Computed values

With r2SCAN, we obtain for Zr2MoRu3Si3 in Amm2 (+1.5% biaxial strain in the (001) plane) a mean atomic volume of 15.5 Å³ per atom.

With SCAN, we obtain for Pb₂TiSnO₆ in I4/m, tetragonal (remark: doubtful: it includes the strain energy of another functional's geometry) a formation energy per atom of -2.11 eV per atom.